Computed values

We ran r2SCAN on a free-standing 0.81 nm diameter [110] nanowire of Mo3Al in Pm-3n, no. 223 (24 atoms per unit cell, composition Al6Mo18) (remark: magnetic here, unlike the bulk, perhaps spuriously) and found that its mean change in bond length after relaxation, relative to the as-cut structure is -2.6 % and its greatest width of the nanowire between atomic centres is 7.2 angstrom.
When a free-standing 0.74 nm diameter [001] nanowire of Cu3Al in Pmmn, no. 59 (16 atoms per axial period (Al4Cu12), setting with b longer than a) is calculated with r2SCAN, the mean change in bond length after relaxation, relative to the as-cut structure is -1.5 % and the greatest width of the nanowire between atomic centres is 6.4 angstrom.
When a free-standing 0.59 nm diameter [100] nanowire of AuAl2 in Fm-3m, no. 225 (9 atoms per unit cell, composition Al6Au3) is calculated with r2SCAN (remark: partly reconstructed from the ideal cut; magnetic here, unlike the bulk, perhaps spuriously), the mean change in bond length after relaxation, relative to the as-cut structure is 0.5 % and the greatest width of the nanowire between atomic centres is 4.3 angstrom.